Formula  Space group  Case  Theory  Remark  V/N [Å³ per atom]
MgMnCo2  P4/mmm  -1.5% biaxial strain in the (001) plane  HSE03  doubtful: it relaxed to a cell whose proportions differ from the given one's by over 8%  15.2
Ga2B2AsBi3  C2  -  SevenNet-0 (machine-learned potential)  doubtful: it relaxed to a cell whose proportions differ from the given one's by over 8%  23.8
tetragonal AlAuSiSe4  I-4, tetragonal  -  PET-OMat-S (machine-learned potential)  -  25.0
Ga2AlPSb2  I-4m2  -  LDA  -  20.2
monoclinic CsC2O2  C2/m, monoclinic  +2.4% uniaxial strain along [010]  PBEsol  -  18.8
rhombohedral NdKSe2  R-3m, rhombohedral  -  HSE06  -  31.1
NaGeP  R3m  -  SCAN  -  21.4
tetragonal Al7NP6  I-4m2, tetragonal  -  HSE06  -  18.6
trigonal In2AgAuNi  P3m1, trigonal  -  r2SCAN  -  19.0
RhIn2  Fm-3m  -  HSE06  -  21.0
V3Mo2  R-3m  at 3 GPa  r2SCAN  -  13.9
cubic AlB3N4  P-43m, cubic  +1.5% uniaxial strain along [111]  GFN1-xTB (tight binding)  -  7.3